Computed values

NiSb3(PO4)6 in R3, 121Sb Mössbauer spectrum | r2SCAN meta-GGA | mean isomer shift against InSb: 10.03 mm/s
K6AlSb3 in P2_1/m, 121Sb Mössbauer spectrum | r²SCAN+rVV10 | mean isomer shift against InSb: 0.99 mm/s
La2SnSb4 in P-4m2, 121Sb Mössbauer spectrum | r²SCAN+rVV10 | mean isomer shift against InSb: -0.42 mm/s
Y6Bi2Sb3Te in C2/m, 121Sb Mössbauer spectrum | r²SCAN+rVV10 | mean isomer shift against InSb: 1.60 mm/s
NaGeSbO5 in Pna2_1, 121Sb Mössbauer spectrum | r2SCAN meta-GGA | mean isomer shift against InSb: 8.68 mm/s
Sr8Bi2Sb3 in Cmmm, 121Sb Mössbauer spectrum | r²SCAN+rVV10 | mean isomer shift against InSb: 1.29 mm/s
stibnite Sb2S3 in Pnma, 121Sb Mössbauer spectrum | r²SCAN+rVV10 | mean isomer shift against InSb: -6.17 mm/s
K3NaAg2Sb2 in Pm, 121Sb Mössbauer spectrum | r²SCAN+rVV10 | mean isomer shift against InSb: 1.04 mm/s
Sb7O6F9 in Aem2, 121Sb Mössbauer spectrum | r²SCAN+rVV10 | mean isomer shift against InSb: -5.68 mm/s
AgSb3S6 in P2_1/m, 121Sb Mössbauer spectrum | r2SCAN meta-GGA | mean isomer shift against InSb: -4.22 mm/s
Sr3Pt2Sb4 in C2/m, 121Sb Mössbauer spectrum | r²SCAN+rVV10 | mean isomer shift against InSb: 0.21 mm/s
γ-Sb2O3, 121Sb Mössbauer spectrum | r2SCAN meta-GGA | mean isomer shift against InSb: -3.64 mm/s
La2Ni3AgSb4 in P-4m2, 121Sb Mössbauer spectrum | r2SCAN meta-GGA | mean isomer shift against InSb: 1.12 mm/s
Ni12InSb3 in P4/mmm, 121Sb Mössbauer spectrum | r2SCAN meta-GGA | mean isomer shift against InSb: 2.97 mm/s
CoNiSb6 in C2/m, 121Sb Mössbauer spectrum | r2SCAN meta-GGA | mean isomer shift against InSb: -1.13 mm/s
Ba2Pd3ZnSb4 in P-4m2, 121Sb Mössbauer spectrum | r²SCAN+rVV10 | mean isomer shift against InSb: 0.18 mm/s
Y6Sb3TeSe2 in C2/m, 121Sb Mössbauer spectrum | r²SCAN+rVV10 | mean isomer shift against InSb: 1.68 mm/s
Na3SrEu2Sb3 in Amm2, 121Sb Mössbauer spectrum | r²SCAN+rVV10 | mean isomer shift against InSb: 1.47 mm/s
CaSb2O4 in C2/m, 121Sb Mössbauer spectrum | r²SCAN+rVV10 | mean isomer shift against InSb: -2.23 mm/s
TlSb2Cl7 in P-1, 121Sb Mössbauer spectrum | r²SCAN+rVV10 | mean isomer shift against InSb: -7.92 mm/s
Ca2Y4Sb3N2 in I4/mmm, 121Sb Mössbauer spectrum | r²SCAN+rVV10 | mean isomer shift against InSb: 1.80 mm/s
ZrTi3Sb2As2 in P3m1, 121Sb Mössbauer spectrum | r2SCAN meta-GGA | mean isomer shift against InSb: 1.14 mm/s
Sn3Sb4 in R-3m, 121Sb Mössbauer spectrum | r²SCAN+rVV10 | mean isomer shift against InSb: -1.56 mm/s
Ca2CdSb2 in Cmc2_1, 121Sb Mössbauer spectrum | r²SCAN+rVV10 | mean isomer shift against InSb: 1.07 mm/s
KSb2O4H2Te2 in R-3, 121Sb Mössbauer spectrum | r2SCAN meta-GGA | mean isomer shift against InSb: -3.74 mm/s
Zr3PdSb7 in Pnma, 121Sb Mössbauer spectrum | r2SCAN meta-GGA | mean isomer shift against InSb: -0.24 mm/s
LaYSb2O8 in I-4, 121Sb Mössbauer spectrum | r2SCAN meta-GGA | mean isomer shift against InSb: 6.55 mm/s
Sr2La4Sb3N2 in I4/mmm, 121Sb Mössbauer spectrum | r²SCAN+rVV10 | mean isomer shift against InSb: 1.49 mm/s
La2Rh4SnSb3 in P-4m2, 121Sb Mössbauer spectrum | r2SCAN meta-GGA | mean isomer shift against InSb: 2.05 mm/s
Ca2Pd3AgSb4 in P-4m2, 121Sb Mössbauer spectrum | r2SCAN meta-GGA | mean isomer shift against InSb: 0.19 mm/s
Sr3Mg2Sb4 in C2/m, 121Sb Mössbauer spectrum | r²SCAN+rVV10 | mean isomer shift against InSb: 0.99 mm/s
Ba2GeSb4S10 in P42/mbc, 121Sb Mössbauer spectrum | r²SCAN+rVV10 | mean isomer shift against InSb: -5.23 mm/s